According to r2SCAN meta-GGA, orthorhombic Tm2Pt in Pnma has a shear modulus of elasticity of 27.7 GPa, an E of 74.6 GPa, a Poisson's ratio of 0.35, a calculated density of 12.5 g/cm³, a K of 81.8 GPa and a universal elastic anisotropy (AU) of 0.41.
At the r²SCAN+U+rVV10 level, monoclinic VCl3·6H2O in P21/c shows a heat of formation of -1.21 eV/atom.
According to r²SCAN+U+rVV10, trigonal KCuMn2Br8 in P-3 has an average volume of potassium atoms by Bader partitioning of 23.9 Å^3, an average volume of copper atoms by Bader partitioning of 10.9 Å^3, an average volume of manganese atoms by Bader partitioning of 14.4 Å^3 and an average volume of bromine atoms by Bader partitioning of 34.6 Å^3.
According to r²SCAN+rVV10, monoclinic Ba2Np3S8 in C2/m has a volume magnetization μ0M of 0.27 T.